{"compound": "aqueous SiH2(OH)-SnH3 + HF reaction (Si–Sn cleavage, SiGeSn cluster model)", "system": "3 additional explicit water molecules, 1 M etchant, direct pathway without an adduct, not the lowest path found", "method": "ωB97M-V/SMD//B3LYP-D4", "remark": "this method missed its lab check", "largest free energy barrier at 25 °C measured from the reactants or any preceding minimum [kJ/mol]": 60.5}
{"compound": "oxidation of the Ge–H bond in the Ge cluster model Ge(GeH3)3-H by peracetic acid in aqueous solution", "system": "+3 explicit H2O, 1 M etchant, 1-step oxidation", "method": "r2SCAN-D4/SMD//B3LYP-D4", "remark": "this method missed its lab check; B3LYP-D4 and ωB97M-V disagree, so the saddle may be misplaced; ωB97M-V's barriers for Ge and SiGe are far above those from measured etch rates", "largest free energy barrier at 25 °C measured from the reactants or any preceding minimum [kJ/mol]": 58.3, "log10 of the reaction rate per bond in 1/s from the Eyring equation at 25 °C with 1 M etchant": 2.6}
{"compound": "aqueous-phase Si–N bond breaking by H3PO4 in silicon nitride modeled by the Si(NH2)2F-NHSiH3 cluster", "system": "1 further explicit water, etchant at 1 mol/L, associative path", "method": "r2SCAN-D4/SMD//B3LYP-D4", "remark": "this method missed its lab check; probably overstates the barrier, as another protonated group would leave first; ωB97M-V's Si-N barriers are far below those from measured etch rates", "largest free energy barrier at 25 °C measured from the reactants or any preceding minimum [kJ/mol]": 31.0, "log10 of the reaction rate per bond in 1/s from the Eyring equation at 25 °C with 1 M etchant": 7.4}
{"compound": "Si-H bond cleavage in Si(SiH3)F2-H (Si cluster model) by aqueous HF", "system": "associative attack at 1 molar etchant, with 3 more water molecules included explicitly", "method": "ωB97M-V/C-PCM//B3LYP-D4", "remark": "this method missed its lab check", "largest free energy barrier at 25 °C measured from the reactants or any preceding minimum [kJ/mol]": 57.8, "log10 of the reaction rate per bond in 1/s from the Eyring equation at 25 °C with 1 M etchant": 2.7}
{"compound": "aqueous Ti(OH)2F-OTi(OH)3 + HF reaction (Ti–O cleavage, TiO2 cluster model)", "system": "1 M etchant, 3 more waters treated explicitly, bond from the metal to the incoming group forms first", "method": "PBE0-D3(BJ)/SMD//B3LYP-D4", "remark": "this method missed its lab check; the metal has fewer neighbors than in many solids, so may react far more easily than its film; the metal may hold too few waters; ωB97M-V's barriers on metals are below measured ones; forms with a further bridge, which can be much lower, were left out", "largest free energy barrier at 25 °C measured from the reactants or any preceding minimum [kJ/mol]": 44.4, "log10 of the reaction rate per bond in 1/s from the Eyring equation at 25 °C with 1 M etchant": 5.0}
{"compound": "hydrolytic cleavage in water of the germanium–hydrogen bond of germanium modeled as a Ge(GeH3)2(OH)–H cluster", "system": "alternative associative route rather than the lowest found, in neat water with 3 additional explicit waters", "method": "PBE0-D3(BJ)/SMD//B3LYP-D4", "remark": "this method missed its lab check; ωB97M-V's barriers for Ge and SiGe are far above those from measured etch rates", "largest free energy barrier at 25 °C measured from the reactants or any preceding minimum [kJ/mol]": 152.7}
{"compound": "the aqueous cleavage of the Hf-O bond of Hf(OH)3-OTi(OH)3 (a cluster model of doped or mixed HfO2) by HF", "system": "3 further explicit waters, etchant at 1 mol/L, a path on which the metal first binds the new group", "method": "ωB97M-V/C-PCM//B3LYP-D4", "remark": "this method missed its lab check; the metal has fewer neighbors than in many solids, so may react far more easily than its film; the metal may hold too few waters; ωB97M-V's barriers on metals are below measured ones; forms with a further bridge, which can be much lower, were left out", "largest free energy barrier at 25 °C measured from the reactants or any preceding minimum [kJ/mol]": 85.8, "log10 of the reaction rate per bond in 1/s from the Eyring equation at 25 °C with 1 M etchant": -2.2}
{"compound": "Sn–O bond cleavage in Sn(OH)3-OSn(OH)3 (a cluster model of SnO2) by OH⁻ in aqueous solution", "system": "6 additional explicit water molecules, 1 M etchant, hydrolysis", "method": "LC-ωPBE-D3(BJ)/SMD//B3LYP-D4", "remark": "this method missed its lab check; rough, as its top isn't a saddle; the metal has fewer neighbors than in many solids, so may react far more easily than its film; the metal may hold too few waters; ωB97M-V's barriers on metals are below measured ones; forms with a further bridge, which can be much lower, were left out", "largest free energy barrier at 25 °C measured from the reactants or any preceding minimum [kJ/mol]": 32.7, "log10 of the reaction rate per bond in 1/s from the Eyring equation at 25 °C with 1 M etchant": 7.1}